DFT results

According to HSE06 hybrid DFT, a Co substitutional on Fe (Co_{Fe}) in FeCsF4 (#57) (12.5% Co doping) (remark: not the ground state) has a calculated E_LUMO − E_HOMO of 3.370 eV, a total magnetic moment per cell of 39 μB and a largest local spin magnetic moment μ_spin of 4.248 μB.
According to DFT (PBEsol), In8PAs7 (Pm) has a calculated E_LUMO − E_HOMO of 0.000 eV.
At the WC level, AlB2P3 (#156) shows a calculated E_LUMO − E_HOMO of 0.049 eV.
According to HISS, a Pt substitutional on Nb (Pt_{Nb}) in gadolinium niobate (#15) (1 in every 4 substituted) has a calculated E_LUMO − E_HOMO of 2.093 eV, a total magnetic moment per cell of 29 μB and a largest local spin magnetic moment μ_spin of 6.940 μB.
According to DD-r²SCANH, neutral interstitial Cd (Cd_{i}) in ordered Mg0.25Cd0.75Se0.25Te0.75 (#160) (simulation box of 32 atoms) has a calculated E_LUMO − E_HOMO of 0.581 eV.
At the BEEF-vdW level, Sn substituting for In (next to 1 As and 3 Sb) in InAlAsSb (P3m1) (1 in 8) shows a calculated E_LUMO − E_HOMO of 0.000 eV.
According to r2SCAN meta-GGA, neutral interstitial Ga (Ga_{i}) in ordered In0.375Ga0.625P (#8) (simulation box of 48 atoms) has a calculated E_LUMO − E_HOMO of 0.000 eV.
According to HSE06 hybrid DFT, an As substitutional on P (As_{P}) in tantalum phosphide (#109) (1 in every 18 substituted) has a calculated E_LUMO − E_HOMO of 0.000 eV.
According to rVV10, a neutral At-on-Cd antisite defect (At_{Cd}) (site 1 of 2) in CdAt2 (#166) (simulation box of 24 atoms) (remark: doubtful: the moment doesn't fit the electron count, so bands are partly filled on this k-mesh) has a calculated E_LUMO − E_HOMO of 0.000 eV.
At the CAM-B3LYP level, neutral Cu at an interstitial site (Cu_{i}) in PbK4F6 (#167) (simulation box of 44 atoms) shows a calculated E_LUMO − E_HOMO of 4.439 eV, a total magnetic moment per cell of 1 μB and a largest local spin magnetic moment μ_spin of 0.214 μB.
According to DSH, a neutral vacancy on the Hf sublattice (V_{Hf}) in ordered Hf0.5Ti0.5SiO4 (#21) (simulation box of 48 atoms) has a calculated E_LUMO − E_HOMO of 3.318 eV, a total magnetic moment per cell of 4 μB and a largest local spin magnetic moment μ_spin of 1.539 μB.
According to r²SCAN+D3(BJ), a Rh substitutional on Zn (Rh_{Zn}) in chalcopyrite zinc silicon phosphide (1 in every 8 substituted) has a calculated E_LUMO − E_HOMO of 0.000 eV.
At the r²SCAN+D3(BJ)-ATM level, Sn7Ge9 (Cm) shows a calculated E_LUMO − E_HOMO of 0.000 eV.
According to DFT (PBEsol), an In substitutional on Cd (In_{Cd}) (site 6 of 7) in Cd7S2Te5 (#160) (1 in every 21 substituted) (remark: doubtful: it relaxed to a cell whose proportions differ from the given one's by over 8%) has a calculated E_LUMO − E_HOMO of 0.000 eV.
According to N12, a neutral vacancy on the In sublattice (V_{In}) (site 2 of 6) in ordered In0.75Al0.25As (#8) (simulation box of 48 atoms) (remark: doubtful: the moment doesn't fit the electron count, so bands are partly filled on this k-mesh) has a calculated E_LUMO − E_HOMO of 0.000 eV.
At the r2SCAN meta-GGA level, a P substitutional on Sb (P_{Sb}) (site 3 of 4) in GaIn5Sb6 (#25) (1 in every 12 substituted) shows a calculated E_LUMO − E_HOMO of 0.000 eV.